Computed values

[r2SCAN] C14 Al2Hf [P63/mmc, hexagonal]: bulk modulus = 128 GPa
[r2SCAN+rVV10] LaBa2S3 [C2/m, monoclinic]: states at the Fermi level per eV per atom of its element (Ba 5d) = 0.48, states at the Fermi level per eV per atom of its element (La 5d) = 0.67, states at the Fermi level per eV per atom of its element (La 4f) = 0.11, states at the Fermi level per eV per atom of its element (S 3p) = 0.037
[r2SCAN] Pt5NiSc6 [Cmmm, orthorhombic]: permittivity at 633 nm (ε1) = -5.9, permittivity at 633 nm (ε2) = 7.9
[r2SCAN] CoMg2NaH8 [P-3m1, trigonal]: r2SCAN gap without the coupling = 2.07 eV
[r2SCAN] MgNiGe2 [P4/nmm]: volume = 15.8 Å³ per atom
[r2SCAN+U] NpU2O6 [P-3m1, trigonal]: computed least direct gap = 0.66 eV, computed band gap with spin-orbit coupling = 0.71 eV
[r2SCAN] AlCu4Lu [Cmmm, orthorhombic]: states at the Fermi level per eV per atom of its element (Lu 5d) = 0.82, states at the Fermi level per eV per atom of its element (Lu 4f) = 0.002, states at the Fermi level per eV per atom of its element (Cu 3d) = 0.12, states at the Fermi level per eV per atom of its element (Al 3p) = 0.58
[r2SCAN+rVV10] C14H15BrN2O4 [P21, monoclinic]: distance to the next valence band = 0.01 eV
[r2SCAN] AlMoFe2 [Fm-3m, cubic]: states at the Fermi level per eV per atom of its element (Fe 3d) = 0.61, states at the Fermi level per eV per atom of its element (Mo 4d) = 0.59, states at the Fermi level per eV per atom of its element (Al 3p) = 0.18
[r2SCAN+U] Mg4Cu5Te3O18 [C2/c, monoclinic]: sizes of spin moments (with spin-orbit coupling, Cu) = 0.71 μB
[r2SCAN] Zr2ON2 [P1, triclinic]: electron mass (at 5° from [101]) = 0.67 m_e, electron mass (at 16° from [011]) = 0.75 m_e, electron mass (at 13° from [11−1]) = 0.84 m_e
[r2SCAN] ZnCrY2As2O2 [P-4m2, tetragonal]: interband ε2 (3 eV) = 7.3, interband ε2 (5 eV) = 8.7
[r2SCAN] GaAu8Ag2 [C2/m, monoclinic]: permittivity at 633 nm (ε1) = -15, permittivity at 633 nm (ε2) = 6.6
[r2SCAN] In4Pt4Pd5 [I4/m, tetragonal]: states at the Fermi level per eV per atom of its element (Pd 4d) = 0.30, states at the Fermi level per eV per atom of its element (Pt 5d) = 0.39, states at the Fermi level per eV per atom of its element (In 5s) = 0.077, states at the Fermi level per eV per atom of its element (In 5p) = 0.27
[r2SCAN] AgMg11La [C2/m, monoclinic]: unscreened plasma energy of free electrons = 3.98 eV, least unscreened plasma energy over polarisations = 3.24 eV, lowest plasmon = 10.51 eV, plasmonic quality −ε1/ε2 at 633 nm = 1.1, sunlight absorbed by an opaque piece = 25 %, daylight through a 10 nm film = 23 %
[r2SCAN shifted to the HSE06 gap] barium stannate (BaSnO3) [C2/c, monoclinic]: onset of direct absorption at 1 per μm = 4.41 eV, computed onset above band gap = 0.29 eV, onset of direct absorption at 10 per μm = 5.28 eV, direct absorption at 589 nm = 0.00 per μm, efficiency of an ideal solar cell 0.5 μm thick by direct absorption = 0.0 %
[r2SCAN] Ir5Ru3 [Pmm2, orthorhombic]: plasma frequency = 6.82 eV, rms Fermi velocity = 5.15 ×10⁵ m/s, resistivity times mean free path = 6.03 ×10⁻¹⁶ Ω m², lowest plasma frequency = 5.85 eV, highest plasma frequency = 7.48 eV, resistivity times mean free path along best axis = 5.05 ×10⁻¹⁶ Ω m²
[r2SCAN+U] RhCoCa2O6 [P-1, triclinic]: elastic constant (C45) = 14.6 GPa, elastic constant (C46) = -2.5 GPa, elastic constant (C56) = 3.0 GPa
[r2SCAN] PaFr3F8 [I4/mmm, tetragonal]: volume = 23.5 Å³ per atom
[HSE06] LiAlSi2O6 [P21/c]: computed band gap = 7.55 eV
[r2SCAN] Mg5Sn2Ge2 [Cmce]: field gradient Vzz (Sn) = -19.6 ×10²¹ V/m², field gradient's asymmetry (Sn) = 0.26, field gradient Vzz (Ge) = 7.30 ×10²¹ V/m², field gradient's asymmetry (Ge) = 0.09, quadrupole coupling size (Ge) = 34.6 MHz, highest NQR line (Ge) = 5.76 MHz
[r2SCAN] Sn3In [P21/m, monoclinic]: states at the Fermi level = 0.46 per eV per atom
[r2SCAN] ErAuPb [F-43m]: mean Bader basin volume (Er) = 17.4 Å³, mean Bader basin volume (Au) = 28.5 Å³, mean Bader basin volume (Pb) = 30.6 Å³
[r2SCAN] Sc8SbAs3Te4 [R-3m]: interband ε2 (3 eV) = 9.2, interband ε2 (5 eV) = 8.8